Calculated properties

Q: What does r2SCAN meta-GGA give for a magnesium dopant on a silicon site (Mg_Si) in 4H-carborundum (4H polytype, charge +1, C3v symmetry, local vibrational mode: the 2nd highest of 3, mostly of atoms other than the defect's Mg, degenerate, in a phonon gap) (remark: its lab check passed, but had no case like this)?
A: The harmonic wavenumber is 652 cm-1.

Q: What does HSE06 hybrid DFT give for the Al_Ga substitutional defect near the Al₂O₃/GaN(0001) interface (interface 1: Ga-polar GaN(0001) against Al₂O₃, site 6.1 Å into GaN with 4 N neighbours) (remark: one site in one model)?
A: The net spin moment (charge state 0) is 0.00 μB, the length of the Al atom's shortest bond, to N (charge state 0) is 1.895 Å and the intrinsic atomic orbital (IAO) charge of the Al atom (charge state 0) is 1.09 e.

Task: estimate the r2SCAN-D4/SMD//B3LYP-D4 result for the aqueous oxidation of the Si-H bond of SiH₂(NH₂)-H (a cluster model of H-rich nitride or polysilazane) by H₂O₂ (3 additional explicit water molecules, 1 M etchant, stepwise oxidation) (remark: this method missed its lab check; the change with temperature is unreliable; probably overstates the barrier, as another protonated group would leave first).
Answer: log10 of the Eyring rate per bond in s⁻¹ (80 °C, 1 mol/L of etchant) 1.8

Task: estimate the CCSD(T)//ωB97X-D3(BJ) result for the gas-phase addition MoO2Cl2 + N2H4 → MoO(NH2NH)(OH)Cl2 (remark: not checked against measurements).
Answer: reaction enthalpy at 298 K -37.4 kJ/mol

Task: estimate the r2SCAN meta-GGA result for an N vacancy with added H and F near the interface of Si3N4 on the polar faces of GaN (Si₃N₄/GaN interface 1, gallium-polar (0001) orientation of the GaN, 1.4 Å into the GaN) (remark: one site in one model; not checked against measurements).
Answer: passivation reaction energy (negative if exothermic) exchanging atoms with H2 molecules and F2 molecules (Fermi level at mid-gap of GaN) -4.05 eV and passivation reaction energy (negative if exothermic) from HF (Fermi level at mid-gap of GaN) -1.23 eV

Task: estimate the HSE06 on r2SCAN+rVV10 geometries result for Y-doped polar orthorhombic HfO₂ (Pca2₁) with Y on 12.5% of cation sites and charge-compensating vacancies on 3.12% of O sites (in-plane lattice fixed to the polar phase's (001) plane at -2% biaxial strain, most stable orientation of this phase, one Hf₂₈Y₄O₆₂ special quasirandom structure) (remark: not checked against measurements).
Answer: energy relative to the polar Pca21 film -31.4 meV per formula unit

Task: estimate the ωB97M-V//ωB97X-D3(BJ) result for the vapor-phase ligand metathesis of WO₂Cl₂ with BBr₃ giving WO₂BrCl and BBr₂Cl.
Answer: Eckart tunneling factor at the highest transition state (100 °C) 1, Eckart tunneling factor at the highest transition state (200 °C) 1, Eckart tunneling factor at the highest transition state (300 °C) 1 and Eckart tunneling factor at the highest transition state (400 °C) 1

Q: What does r2SCAN meta-GGA give for cleavage on the (110) plane of ScN (scandium mononitride) (space group No. 225) (cleavage across an interplanar gap of 1.59 Å, exposing Sc and N atoms on each side)?
A: The traction (at a rigid opening of 1.4 Å) is 25.0 GPa, the traction (at a rigid opening of 1.9 Å) is 14.5 GPa, the traction (at a rigid opening of 2.6 Å) is 6.12 GPa and the traction (at a rigid opening of 3.6 Å) is 1.78 GPa.

Task: estimate the rev-vdW-DF2//r2SCAN+rVV10 result for the etch step (*NH)2(*O)Si(OH) + HF(g) + HF(g) → (*NH)2SiF(OH) + *OH + HF(g) (HF breaking the Si-O back bond, with a second HF as the proton's relay) on a-Si₂N₂O (1.7 NH₂ nm⁻², 3.4 OH nm⁻², 3.4 NH nm⁻²) (attack on the 1.66 Å bond of the Si with pre-reaction bonds to O (1.62, 1.66 Å) and N (1.70, 1.73 Å), in a cell of 1.18 nm²) (remark: r2SCAN+rVV10 missed its lab check on barriers; a higher saddle may lie on the way; a lower path may exist; its edge-sharing tetrahedra may be unusually reactive; one patch of a glass that a learned potential made; one site of one small amorphous model; the surface is metastable, as it has a lower form).
Answer: activation barrier (from the adsorbed state) 2.61 eV, transition-state energy (relative to the separated reactants) 0.91 eV and reverse barrier (from the adsorbed products) 1.92 eV

Task: estimate the r2SCAN+rVV10 with PBEsol's Born charges and ε∞ result for the rutile polymorph of TiO₂ (single-domain pseudomorphic (101) film on SnO₂, P1 symmetry, referred to the ideal rutile axes, at constant strain and 0 K) (remark: this method missed its lab check; functionals disagree on how polar it is; the cell is polar, so this may be a frozen ferroelectric's response; r2SCAN+rVV10 missed a lab check of how strain shifts anatase's soft mode; undoped rutile TiO2 comes out much too soft).
Answer: polarization induced by 1 MV/cm (normal to the film, in the softer sense) 11.14 μC/cm² and energy density stored at 1 MV/cm (normal to the film, in the softer sense) 5.67 J/cm³

Q: What does r2SCAN meta-GGA give for an O atom (of a hydroxyl; neighbours Ga at 1.97 Å (which has 4 O), In at 2.16 Å (5 O), Zn at 2.35 Å (5 O); H at 0.994 Å; 0.99 Å from the defect) at interstitial H (charge +1; as a hydroxyl; nearest metals Ga at 2.3 Å, In at 2.5 Å, Ga at 2.8 Å, In at 2.9 Å and Zn at 3.0 Å) in amorphous In-Ga-Zn oxide (In:Ga:Zn = 5:1:3) (remark: not checked against measurements; a learned potential made the glass; includes a lasting rearrangement of the glass; without the cell's charged background, about 0.2 eV higher per unit of positive charge; with the core hole its sign may differ)?
A: The initial-state O 1s binding-energy shift (relative to its element's mean in the defect-free film) is 1.07 eV and the initial-state O 1s binding-energy shift (relative to the same atom without the defect) is 0.81 eV.

Q: What does r2SCAN+rVV10 give for the reaction Si-O + HF → Si-F + H-O of one molecule with one Si-O bond in a-Na₂Si₂O₅ (at one 1.57 Å bond picked for a low transition state, with the attacked Si bonded to 4 O, and the leaving O to 1 Si and 3 Na at angles of 94°, 99° and 127° to the bond, at the transition state) (remark: a learned potential made the glass; other bonds change too; the attacked bond doesn't fully break; a higher saddle may lie on the way)?
A: The distance from the attacked Si to the leaving O is 1.65 Å, the distance from the attacked Si to the molecule's F is 2.46 Å, the distance from the molecule's F to the transferred H is 1.66 Å and the distance from the leaving O to the transferred H is 1.00 Å.

Q: What does optB86b-vdW on r2SCAN geometries give for Cd migration by the vacancy mechanism in Ni2Si (space group Pnma) (on Ni's site, paired with a vacancy of Ni, axes b < a < c) (remark: not checked against measurements; activation energies built on it missed their lab check)?
A: The migration barrier (along [100]) is 1.33 eV, the upper bound on the migration barrier (within the (001) plane) is 1.36 eV, the upper bound on the migration barrier (in all three dimensions) is 1.69 eV and the top of the highest hop in which the guest moves (above the lowest guest-vacancy pair) is 1.07 eV.

Task: estimate the HSE06 hybrid DFT result for the sulfur-gallium pair (S_Si–Ga_Si) in Si (elemental silicon) (energetically preferred configuration in each charge state).
Answer: lowest principal value of the elastic dipole (positive if it expands the crystal) (charge +1, Fermi level at the valence band top) 1.5 eV, middle principal value of the elastic dipole (positive if it expands the crystal) (charge +1, Fermi level at the valence band top) 1.5 eV and highest principal value of the elastic dipole (positive if it expands the crystal) (charge +1, Fermi level at the valence band top) 2.4 eV

Task: estimate the r2SCAN+rVV10 result for the ligand transfer F* + Zn(CH3)2 → CH3* + ZnF(CH3), which hands CH3 to a top Al atom (originally bonded to 2 O and 2 F) on amorphous Al2O3 with 7.2 F per nm² (1.11 nm² cell) (remark: this method missed its lab check on barriers; a more strongly bound state lies off this path; one patch of a glass that a learned potential made; the surface is metastable, as it has a lower form).
Answer: overall barrier (largest rise from any state to a later one, desorption included) 1.78 eV

Task: estimate the HSE06 on r2SCAN geometries result for an H atom (neighbours Ga at 1.55 Å (which has 4 O), Zn at 2.11 Å (4 O); nearest O at 2.31 and 2.49 Å) at interstitial H (charge -1; as H on metal; nearest metals Ga at 1.5 Å, Zn at 2.1 Å, Ga at 2.7 Å, Zn at 2.9 Å and Ga at 3.1 Å) in amorphous GaZnO_x (Ga/Zn = 1/1) (remark: such values missed their lab check, which had only other elements; a learned potential made the glass; usually not the lowest form at this charge).
Answer: quadrupole coupling C_Q of ²H 0.086 MHz and field-gradient asymmetry η 0.05

Task: estimate the harmonic transition-state theory on r2SCAN+rVV10//rev-vdW-DF2 result for the reaction Al(CH₃CH(CH₂)CH₃)Cl* → AlCl* + CH₃CH(CH₂)CH₃* on Al-terminated D023-ZrAl₃(110) (remark: the same calculation in rev-vdW-DF2 missed its lab check on barriers).
Answer: log10 of the forward rate constant in s⁻¹ (200 °C) 6.5, log10 of the forward rate constant in s⁻¹ (300 °C) 7.5, log10 of the forward rate constant in s⁻¹ (400 °C) 8.2 and log10 of the backward rate constant in s⁻¹ (300 °C, per site at unit coverages) 10.4

Task: estimate the HSE06+D3(BJ) result for a regular Al-Sn bond near the interface of amorphous Al₂O₃ on SnO(001) (0.7 Å into the SnO from interface 1, total charge 0, reaction: Al-Sn + HF → Al-F + H-Sn) (remark: one path at one site in one model; may include a change elsewhere in the stack; more than one step, with one saddle converged; not checked against measurements).
Answer: energy of the transition state relative to the neutral site alone and HF in the gas 1.19 eV

Task: estimate the rev-vdW-DF2 result for an ordered monolayer of the alcohol C4H10O (R-OH → RO* + H*, R = butyl, H* on a surface anion) on clean AlN(101̄0) surface (areal density 2.59 nm⁻², 2-molecule supercell).
Answer: number of gauche bonds in the tails 0 per cell, mean number of bonds to the surface 1.5 per molecule and mean bond length from the molecule's O to the surface's Al 1.90 Å

Q: What does r2SCAN+rVV10 give for monoclinic (P21/c) Hf0.5Zr0.5O2 with Sr on 6.25% of the cation sites and Ta on 12.5% of the cation sites (stress-free, one quasi-random Hf13Zr13Ta4Sr2O64 cell) (remark: not checked against measurements)?
A: The Hill bulk modulus is 170 GPa and the Hill shear modulus is 92 GPa.

Task: estimate the rev-vdW-DF2 with HSE06 band edges result for Ru on Ge's site in Ge4SeS3 (space group P-1) (an ordered alloy, on the 2i site with 3 S neighbours at a mean 2.44 Å, with the pure elements as reservoirs) (remark: not checked against measurements).
Answer: formation energy with Fermi level in mid gap 1.08 eV and most stable charge with Fermi level in mid gap 0.00 e

Task: estimate the HSE06 on r2SCAN+rVV10 geometries result for HfS2 (P-3m1) with Cl on 2.08% of the S sites (6.2×10²⁰ cm⁻³) (bulk layered crystal, periodic array of neutral dopants, at the undoped r2SCAN+rVV10 lattice, no spin-orbit coupling) (remark: not checked against measurements).
Answer: dopant scattering potential for electrons (rms matrix element times cell volume, between states 1.00 Å⁻¹ apart and 0.00 eV from the band edge) 39 eV Å³

Task: estimate the rev-vdW-DF2//r2SCAN+rVV10 result for the reaction CoCp(CO)2 → Co(C5H5)(CO)* + CO* (dissociative adsorption) on clean Ti(0001) (1.19 nm² surface cell) (remark: not checked against measurements; its electronic state is in doubt; may bind too weakly, as it quenches the slab's magnetism in r2SCAN+rVV10; r2SCAN+rVV10's magnetism here may be an artefact).
Answer: adsorption energy before reaction (negative if bound) -7.55 eV

Task: estimate the PW6B95-D3(BJ)//ωB97X-D3(BJ) result for the reaction of SiHCl₂F with HF to form SiHClF₂ and HCl in the gas phase (remark: the same calculation in ωB97M-V missed its lab check on activation energies).
Answer: activation enthalpy at 298 K (from separated reactants, singlet path) 98.0 kJ/mol